Simulation summary

With PBEsol, we obtain for a (101)-oriented Mo$_5$TaW$_4$ surface (P4/mmm) (slab thickness = 12.4 Å) an E$_{vac}$ − E$_F$ of 4.05 eV.
Calculations on C$_6$CrNb$_2$Ta$_3$ (P3m1) with PBEsol+DMFT yield a largest screened d-shell local moment in the paramagnetic phase of 1.578 μB and a largest instantaneous d-shell magnetic moment of 2.372 μB.
With r2SCAN, we obtain for a neutral Sb vacancy defect (site 1 of 3) in La$_2$MgNi$_3$Sb$_4$ (P$\bar{4}$m2) (supercell size: 30 atoms) an avg. 1NN radial relaxation around the defect (+ outward, − inward) of 0.141 angstrom and a maximum host-atom displacement of 0.194 angstrom.
With r2SCAN, we obtain for NbNiSn (F$\bar{4}$3m) a calculated bandgap energy of 0.00 eV.
With r2SCAN, we obtain for Cl substituting for S in LaYPS (R3m) (1 in 7) a density of states within about 0.4 eV of the Fermi energy of 0.359 states/eV per atom.
Calculations on a (11$\bar{2}$0)-oriented BiLa$_2$Te surface (R$\bar{3}$m) (slab thickness = 6.9 Å) with MACE-MPA-0 (machine-learned potential) yield a surface energy σ of 0.71 J/m².
Calculations on neutral Ga on the Ti site (14-fold site) in Ga$_2$NTi$_6$ (P4/mmm) (supercell size: 36 atoms) with r2SCAN yield an avg. 1NN radial relaxation around the defect (+ outward, − inward) of 0.016 angstrom and a maximum host-atom displacement of 0.123 angstrom.
Calculations on an Au-on-Pt substitution in A15 PtTi$_3$ (substituted fraction x = 1/8) with HSE06 yield an energy of substitution of 1.35 eV.
With r2SCAN, we obtain for a Se-on-Sb substitution in Ga$_2$In$_2$P$_3$Sb (Pm) (substituted fraction x = 1/4) an a-axis lattice constant of 7.151 angstrom, a unit-cell parameter b of 4.116 angstrom, a cell length c of 7.187 angstrom, an average bond length at the dopant site (4 nearest neighbors) of 2.632 angstrom and a relative change in mean atomic volume of -0.763 %.
With N12-SX, we obtain for neutral Bi on the P site in Bi$_3$PS$_3$ (P2$_1$/m) (supercell size: 28 atoms) a calculated largest gap near E$_F$ of 0.940 eV and a calculated energy of the lowest unoccupied state relative to the highest occupied state of 0.940 eV.
With r²SCAN+rVV10, we obtain for a neutral Ca vacancy (site 5 of 5) in Ca5MnP4 (Cm) (30-atom cell, from the pure elements) (remark: not the ground state) a formation energy E$_f$ of 3.66 eV.
With r2SCAN, we obtain for Ni$_2$Se$_3$Sn (P$\bar{3}$m1) a density of states within about 0.4 eV of the Fermi energy of 0.530 states/eV per atom.
With r²SCAN+D3(BJ), we obtain for H$_2$SSe$_3$V$_2$ (Pm) a formation energy per atom of -0.65 eV/atom.
Calculations on the (10-10) surface of CoSnF6 (R-3) (7.6 Å film) with HSE12 yield a total magnetic moment per atom of 0.38 μB per atom.
With vdW-DF-cx, we obtain for a (110)-oriented CrW$_8$ surface (I4/mmm) (slab thickness = 13.2 Å) (remark: doubtful: it includes the strain energy of another functional's geometry) a surface energy σ of 3.78 J/m².
With HSE06, we obtain for a neutral S vacancy defect (next to 1 Mo and 2 W) in Mo$_3$S$_2$Se$_6$W (Pm) (relative to the pure elements, supercell of 24 atoms) (remark: doubtful: it includes the strain energy of another functional's geometry) a formation energy E$_f$ of 3.57 eV.
With r2SCAN, we obtain for an Os-on-Ru substitution in RuTa$_2$ (P$\bar{3}$m1) (substituted fraction x = 1/12) an a-axis lattice constant of 4.526 angstrom, a cell length c of 5.519 angstrom, an average bond length at the dopant site (8 nearest neighbors) of 2.766 angstrom and a relative change in mean atomic volume of 0.065 %.
Calculations on Ni$_2$PdSn$_4$ (R$\bar{3}$m) with MACE-MPA-0 (machine-learned potential) yield a Hill-averaged shear modulus G$_H$ of 36.61 GPa, a VRH-averaged elastic modulus E of 96.42 GPa, a second-order elastic constant C$_{11}$ of 130.1 GPa, a second-order elastic constant C$_{12}$ of 69.67 GPa, a second-order elastic constant C$_{13}$ of 63.11 GPa and a second-order elastic constant C$_{33}$ of 137.6 GPa.
Calculations on Ge substituting for P in H3Sn2PCO3Cl2 (P-1) (1 in 4) with optB88-vdW yield a total spin magnetic moment of the cell of 1 μB and a largest on-site spin moment of 0.362 μB.
With vdW-DF3-opt2, we obtain for a S-on-P substitution in In$_3$NP$_2$ (I$\bar{4}$m2) (substituted fraction x = 1/10) a calculated energy of the lowest unoccupied state relative to the highest occupied state of 0.000 eV.
With SCAN+rVV10, we obtain for a Te-on-Se substitution (next to 2 Pd and 1 Sn) in PdSe$_4$Sn (C2/m) (substituted fraction x = 1/24) an energy of substitution of 0.16 eV.
Calculations on the (110) surface of MnRu5Ga4 (P4/mmm) (8.4 Å film) with r²SCAN+rVV10 (remark: doubtful) yield a density of states within about 0.2 eV of the Fermi energy of 0.801 states/eV per atom, a spin polarization near the Fermi level of -7.12 % and a largest on-site spin moment of 3.855 μB.
Calculations on the (100) surface of CdHg2SeTe2 (Imm2) (9.0 Å film) with HSE06 (remark: doubtful: it includes the strain energy of another functional's geometry) yield a surface energy σ of 0.17 J/m².
With HSE06, we obtain for a (111) surface slab of Fr$_2$I$_6$Pt (thickness ≈ 13 Å, indices referred to the ordered cell, Cs substituted for the outermost Fr) a calculated bandgap energy of 1.57 eV.